Computed values

## FeCo5Ni6 (Immm)
PBEsol results
magnetic moment: 1.3 μB per atom